First-principles data

Crystal, Space group, Case, Functional, Average DOS within approximately ±0.4 eV of the Fermi level [states/eV per atom]
tetragonal YFeAsS, No. 129, ISPIN = 1, WC, 0.583